At the B2GP-PLYP-D3(BJ)//ωB97X-D3(BJ) level, the gas-phase dissociation SeCl(OSiMe3) → Se(OSiMe3) + Cl (remark: not checked against measurements) shows a bond dissociation energy at 0 K of 2.57 eV.

At the ωB97M-V//ωB97X-D3(BJ) level, the gas-phase dissociation ScEt3 → ScEt2 + C2H5 (remark: not checked against measurements) shows a bond dissociation energy at 0 K of 2.92 eV.

According to B2GP-PLYP-D3(BJ)//ωB97X-D3(BJ), the gas-phase dissociation NiMe2(cod) → NiMe(cod) + CH3 (cod: 1,5-cyclooctadiene) (remark: not checked against measurements; spin-contaminated) has a bond dissociation energy at 0 K of 2.41 eV.

At the PBE0-D3(BJ)//ωB97X-D3(BJ) level, the gas-phase dissociation Co(CO)2(NO)(py) → Co(CO)2(NO) + pyridine (py: pyridine) (remark: not checked against measurements) shows a bond dissociation energy at 0 K of 1.12 eV.

According to B2GP-PLYP-D3(BJ)//ωB97X-D3(BJ), cleavage of the GaCl$_{2}$–NiPr$_{2}$ bond in gas-phase GaCl$_{2}$(NiPr$_{2}$) (remark: not checked against measurements) has a bond dissociation energy at 0 K of 3.27 eV.

At the PBE0-D3(BJ)//ωB97X-D3(BJ) level, the gas-phase dissociation TeMe(OSiMe3) → Te(OSiMe3) + CH3 (remark: not checked against measurements) shows a bond dissociation energy at 0 K of 2.22 eV.

At the PBE0-D3(BJ)//ωB97X-D3(BJ) level, the gas-phase dissociation PdF(hfac) → Pd(hfac) + F (hfac: hexafluoroacetylacetonato) (remark: not checked against measurements) shows a bond dissociation energy at 0 K of 3.13 eV.

According to ωB97M-V//ωB97X-D3(BJ), the gas-phase dissociation P(NEt2)2(OH) → P(NEt2)2 + OH (remark: not checked against measurements) has a bond dissociation energy at 0 K of 4.17 eV.

According to ωB97M-V//ωB97X-D3(BJ), the gas-phase dissociation CoCp(PF3) → Co(PF3) + Cp (remark: not checked against measurements; spin-contaminated) has a bond dissociation energy at 0 K of 4.00 eV.

According to CCSD(T)//ωB97X-D3(BJ), dissociation of the allyl ligand from Rh(allyl)(CO)$_{2}$ in the gas phase, yielding Rh(CO)$_{2}$ + allyl (remark: not checked against measurements) has a bond dissociation energy at 0 K of 3.49 eV.

At the PBE0-D3(BJ)//ωB97X-D3(BJ) level, the gas-phase dissociation SbMe2(NHtBu) → SbMe2 + NHtBu (remark: not checked against measurements) shows a bond dissociation energy at 0 K of 2.45 eV.

According to r2SCAN-D4//ωB97X-D3(BJ), the gas-phase dissociation YH(NEtMe)2 → YH(NEtMe) + NEtMe (remark: not checked against measurements) has a bond dissociation energy at 0 K of 3.43 eV.